First-principles data

| compound | case | theory | smallest bonded Ru–Ru distance [Å] | maximum Ru–Ru bond length [Å] | surface–adsorbate Ru–O bond length [Å] |
|---|---|---|---|---|---|
| Ru(0001) with a quarter monolayer of atomic oxygen adsorbed at hcp hollows in a (2×2) arrangement | surface Ru atom (bonded to 9 Ru, and to O of the adsorbate; 1.2 Å below the adsorbate-free surface's top heavy atom) beside intact adsorbed iPrOH, coverage 0.99 per nm² | r2SCAN+rVV10 | 2.57 | 2.72 | 2.19 |